According to PBEsol on HSE06 geometries, a complex of Ca replacing Zr and a vacancy on the O sublattice in monoclinic ZrO2 (charge -1, spin 1/2, on the O site with 3 Zr at a mean 2.09 Å, about C1 symmetry, nucleus: Ca with 6 O at 2.19 to 2.36 Å, part of the defect, 4.06 Å from the atom with the most spin) has a quadrupole coupling constant e²qQ/h of ⁴³Ca of -4.65 MHz and a spin-up minus spin-down electron count in the atom's Voronoi cell of 0.107 electrons.

According to RPBE//rev-vdW-DF2, the reaction NiCl2* → NiCl* + Cl* on Si-terminated NiSi2(111) precovered with 7.8 H per nm² (1.15 nm² cell) (remark: the layer rearranges into a higher form than its reference, and a lower one may exist) has a transition-state energy referenced to the vapor-phase reactant of -0.93 eV and a change in apparent activation energy relative to the clean surface, both measured from the gas phase of 1.25 eV.

According to ωB97M-V/SMD//B3LYP-D4, the second transition state in the aqueous oxidation of the Si-C bond of Si(OSiH3)(OH)2-CH3 (a cluster model of a low-k organosilicate) by H2O2 (3 further explicit waters, etchant at 1 mol/L, multistep oxidation; at this point: C-O forms, Si-C breaks and O-O breaks) (remark: probably too high, as this functional overestimates saddles with a long O-O bond) has a bond order (Wiberg) of the Si–C linkage to the departing fragment of 0.55, an IAO atomic charge at the Si centre of 1.82 e and an IAO partial charge of the leaving carbon atom of -0.80 e.

At the r2SCAN+rVV10 level, a shorted BaTiO3-based FeCAP (P4mm phase, (001) orientation) with Pt(001) electrodes (25 cation planes thick, ending in BaO, fcc Pt strained to fit the film, abrupt single-domain model, planes counted from the interface that the polarization points away from) (remark: not checked against measurements) shows a mean QTAIM charge of the cations in cation plane 13 of 1.56 e, a mean QTAIM charge of the cations in cation plane 14 of 2.28 e, a mean QTAIM charge of the cations in cation plane 15 of 1.56 e, a mean QTAIM charge of the cations in cation plane 16 of 2.28 e, a mean QTAIM charge of the cations in cation plane 17 of 1.56 e and a mean QTAIM charge of the cations in cation plane 18 of 2.28 e.

At the HSE06 level, a Si dangling bond (backed by three Si, a centre of the Pb family) with added OH near the interface of SiO2 layer on Si(001) (model no. 3) (0.9 Å into the Si from interface 1) (remark: one site in one model; the site was built around H, so may be tight; a lower structure may be missing; the passivant also bonds to other atoms; its rebonding leaves an atom further out short of a bond; its depth differs with its charge; not checked against measurements) shows an Eb (positive if bound) relative to an isolated OH radical at fixed charge +1 of 3.76 eV.

At the LDA level, a bilayer of α-In2Se3-type In2Te3 (fourfold side down) on α-In2Se3-type In2Te3 (fourfold side up) in AcBbA AcCbA stacking (sites lettered from the bottom, anions in capitals) (remark: not checked against measurements) shows an energy relative to AcBbA BaAcB stacking of 101.33 meV per unit cell and a vdW gap d_vdW (atomic plane to atomic plane) of 4.080 Å.

According to r2SCAN, the recoil ejection of OH from the surface of α-cristobalite SiO2(101) with trimethylsiloxy and OH coverages of 2.4 and 2.4 nm⁻² (kick along the outward normal to the group OH as a whole, which has 1 O-Si bond to the surface and whose O lies 4.38 Å below the highest atom, 1.63 nm² cell at 0 K) has a r(O–Si) of the bond to the substrate prior to the kick of 1.62 Å, an intragroup O-H bond length before the kick of 0.96 Å, a net Bader charge on the group before the kick of -0.80 e, a net Bader charge of the kicked oxygen atom prior to recoil of -1.48 e and a mean partial charge from Bader analysis on the silicon attached to it before momentum transfer of 3.22 e.

At the r2SCAN level, an interstitial C atom in NbN (space group P-6m2) (C takes a site of N and pushes that atom out, under 1 bar each of CH4 and H2, if no compound forms) (remark: not checked against measurements) shows a log10 of the carbon solubility (atoms per host atom) at 100 °C of -77.7, a log10 of the carbon solubility (atoms per host atom) at 400 °C of -40.6 and a log10 of the carbon solubility (atoms per host atom) at 800 °C of -23.2.

At the r2SCAN level, an O atom (bonded to 4 In; 3.42 Å from the defect) at an O vacancy (charge +2; the missing O was bonded to 3 In; nearest metals In at 2.2 Å, In at 2.3 Å, In at 2.5 Å, In at 3.4 Å and In at 3.4 Å) in amorphous In-Ga oxide (In:Ga = 2:1) (remark: such values missed their lab check; a learned potential made the glass) shows a ¹⁷O QCC (C_Q) of -2.44 MHz and a quadrupole asymmetry parameter η of 0.40.

According to r2SCAN+rVV10, an m-ZrO2 (001) slab in vacuum (P21/c, 6 cation layers) (2×1 cell, bare, doped with 1 Sn for Zr per 54 Å² cell, dopants in the second cation layer) (remark: not checked against measurements) has a solution energy (taking up rutile SnO2 and giving off monoclinic ZrO2) of 0.321 eV per Sn and a change in vacuum-level discontinuity on dopant incorporation (surface near the dopants minus remote surface) of 0.13 eV.

According to r2SCAN, an O atom (neighbours Ga at 1.87 Å (which has 4 O), Ga at 1.93 Å (3 O), Zn at 2.10 Å (4 O); 2.94 Å from the defect) at an O vacancy (charge 0; the missing O was bonded to 2 Ga and 1 Zn; nearest metals Ga at 1.2 Å, Ga at 1.6 Å, Zn at 2.1 Å, Zn at 2.8 Å and Ga at 3.2 Å) in a-GaZnO (Ga:Zn = 1:1) (remark: not checked against measurements; a learned potential made the glass; with the core hole its sign may differ) has an initial-state O 1s core-level binding energy shift relative to the O average in the defect-free film of 0.23 eV and an initial-state contribution to the O 1s binding energy shift, referenced to the same atom with no defect present of -0.25 eV.

According to ωB97M-V/SMD//B3LYP-D4 with 12 explicit outer waters and a learned potential's vibrations, the aqueous conversion of [Cu(C6H12NO4)(H2O)2]⁺ (octahedral, doublet, ligand bound by 2 alcohol OH, 1 amine N and 1 carboxyl O, protonated at coordinated alcohol O ×2) to [Cu(C6H12NO4)(H2O)3]⁺ (octahedral, doublet, ligand bound by 1 alcohol OH, 1 amine N and 1 carboxyl O, protonated at alcohol O and coordinated alcohol O) (balanced by liquid water; ligand, in any protonation state: bicinate) (remark: not checked against measurements; unsure by about 10 kJ/mol) has a standard Gibbs energy difference (products − reactants) at 25 °C of 12.0 kJ mol⁻¹.

At the PBEsol on HSE06 geometries level, Sn on Ge's site next to interstitial H in zinc-blende SiGe (space group F-43m) (an ordered alloy, charge 0, spin 1/2, about C3v symmetry, nucleus: Si with 4 Ge at 2.40 to 2.41 Å and 1 H at 2.53 Å, 5.93 Å from the atom with the most spin, mean of 3 alike) (remark: this charge is never the stable one; sensitive to the k-mesh; the isotropic part lacks core polarization) shows an isotropic HFCC of ²⁹Si of -1.87 MHz and an anisotropic ²⁹Si hyperfine constant b (A∥ = a + 2b) of -3.04 MHz.

At the RPBE level, S diffusion along the coincidence interface of Ru(0001) with Si-terminated 3C-SiC(111) (matched at 4:3 surface cells, rotated by 30°, SiC strained by 1.4% and 1.4%) (remark: the same calculation in r2SCAN missed its lab check; an idealized interface) shows a relative stability of substitutional S (energy above the lowest-energy S state there) of 0.00 eV, a relative energy of the substitutional S–vacancy pair on Ru sites, referenced to the most stable S state there of 1.02 eV and an E(S interstitial or interstitialcy) − E(most stable S state there) of 1.14 eV.

At the HSE06 level, Be-Ge co-doped wurtzite GaN with 12.5% Be and 12.5% Ge on the cation sites (stress-free, one quasi-random Ga36Be6Ge6N48 cell) (remark: not checked against measurements) shows a piezoelectric coupling coefficient kt^2 of 0.9 %.

According to r2SCAN, Cu_i at the 90° Shockley partial in Ge (space group Fd-3m) (Burgers vector 1/6⟨112⟩, line along ⟨110⟩, glide plane (111), core structure: glide set, with the single-period reconstruction, one defect per 16.1 Å of line) has a Cu nearest-neighbour distance at the dislocation core (q = -1) of 2.28 Å, a Löwdin Q(Cu), core site, charge state -1 of 0.78 e, a distance of the lowest-energy site from the dislocation core centre, charge state -1 of 0.9 Å and a ΔV/V (Voronoi) of its most favorable site in the clean core (q = -1) of 1.3 %.

According to r2SCAN, an In atom (bonded to 5 O; 3.36 Å from the defect) at an O vacancy (charge +2; the missing O was bonded to 2 In and 1 Ga; nearest metals Ga at 1.8 Å, In at 2.0 Å, In at 2.5 Å, In at 3.4 Å and Zn at 3.5 Å) in amorphous multicomponent oxide with In, Ga and Zn cations in a mole ratio of 3:1:1 (remark: such values missed their lab check, which had only other elements; a learned potential made the glass; includes a lasting rearrangement of the glass) has a ¹¹⁵In quadrupolar coupling constant C_Q of -136 MHz and a quadrupole asymmetry parameter η of 0.83.

At the r2SCAN level, interstitial Fe in alpha-Al2O3 (space group R-3c) (net spin 1 μB at charge +3 and 0 μB at charge +2) (remark: the spin is unsure; a lower electronic state was found; this method missed its lab check) shows a charge-state transition level (3+/2+) referenced to the VBM of 1.36 eV and a charge-state transition level (3+/2+) under the CBM of 5.79 eV.

At the r2SCAN level, an additional B atom in a-Ta36Si14N50 (mean over cells, without zero-point energy) (remark: not checked against measurements; the glass itself settled at a site, which makes this unsure; the glass itself settled at a saddle, which makes this unsure; a most stable site has a host atom moved to another place, and a lower one may have been missed; for H in metallic glasses such barriers are mostly above the measured ones; a learned potential made the glass) shows an activation barrier for diffusion of 2.76 eV.

According to r2SCAN, an O atom (bonded to 1 Ga and 3 Zn; 2.90 Å from the defect) at interstitial H (charge -1; as H on metal; nearest metals Zn at 1.7 Å, Zn at 1.8 Å, Zn at 2.8 Å, Zn at 3.3 Å and Zn at 3.4 Å) in amorphous Ga-Zn oxide (Ga:Zn = 1:5) (remark: such values missed their lab check; a learned potential made the glass; usually not the lowest form at this charge) has a ¹⁷O QCC (C_Q) of -2.66 MHz and a quadrupole asymmetry parameter η of 0.73.

At the HSE06 (relaxed in HSE06) level, interstitial H in non-crystalline In-Ti oxide of metal ratio In:Ti = 5:1 (mean over samples) (remark: a learned potential made the glass; not checked against measurements; the RPA puts such levels lower in energy; single trapped electrons weren't searched, and may be lower in hybrids) shows a +1/-1 charge-state transition level measured downward from the CBM (each charge at its preferred site, non-hydride configurations excluded at -1) of -0.85 eV and a depth of the thermodynamic transition level ε(+1/-1) below the CBM, using the most stable site for each charge of -0.47 eV.

At the ωB97X-D3(BJ) level, the gas-phase reaction of CoCl2 with H2O giving the oxidative-addition product CoH(OH)Cl2 shows an entropy of activation at 298 K and 1 bar (doublet pathway, from separated reactants) of -129.4 J/(mol K) and a ΔZPE‡ (doublet, relative to separated reactants) of -2.9 kJ mol⁻¹.

At the r2SCAN level, a Zn atom (bonded to 4 O; 3.36 Å from the defect) at interstitial H (charge -1; as H on metal; nearest metals Zn at 1.7 Å, Zn at 1.7 Å, Zn at 1.9 Å, Zn at 3.1 Å and Zn at 3.2 Å) in a-InZnO (In:Zn = 1:5) (remark: such values missed their lab check; a learned potential made the glass; usually not the lowest form at this charge) shows a ⁶⁷Zn NMR quadrupolar coupling parameter C_Q of 32.4 MHz and a quadrupole asymmetry parameter η of 0.37.

At the ωB97M-V/SMD//B3LYP-D4 level, the aqueous cleavage of the Si-C bond of Si(OH)2F-CH2SiH3 (a cluster model of SiC or SiCO) by HF with H3O⁺ (3 further explicit waters, etchant at 1 mol/L, its parts already together, associative path) (remark: this method missed its lab check) shows a Δ‡G at 25 °C (greatest increase from the reactants or any preceding local minimum) of 149.2 kJ mol⁻¹ and a log10 of the Eyring rate constant per bond (s⁻¹) at 25 °C and 1 M preassociated etchant of -13.3.